Simulation summary

Q: What does the study of adsorption in HSE06 (starting from r²SCAN's structures) give for the (110) beta-Mn-type Mo3Al2C surface?
A: The E_ad of H using HSE06 is -0.97 eV.

Q: What does the study of adsorption in HSE06 (starting from r²SCAN's structures) give for the (110) thortveitite-type Ca2As2O7 surface (space group C2/m, monoclinic)?
A: The E_ad of H using HSE06 is 0.80 eV.

Task: estimate the the study of adsorption in HSE06 (starting from r²SCAN's structures) result for the (100) rock-salt NiO surface (slab: large).
Answer: E_ad of H using HSE06 1.06 eV

Q: What does the study of adsorption in HSE06 (starting from r²SCAN's structures) give for the (11-21) surface of TaGe2 (space group P6222)?
A: The E_ad of H using HSE06 is -0.36 eV, the E_ad of S using HSE06 is -1.50 eV and the hydrogen adsorption energy minus sulfur adsorption energy with the HSE06 hybrid functional is 1.14 eV.

Task: estimate the the study of adsorption in HSE06 (starting from r²SCAN+rVV10's structures) result for the (110) Al2GeS surface (space group I-42d, tetragonal).
Answer: E_ad of H using HSE06 -0.10 eV

Q: What does the study of adsorption in HSE06 (starting from r²SCAN's structures) give for the (0001) BaCoO2 surface (space group P3121, trigonal)?
A: The E_ad of H using HSE06 is -0.33 eV.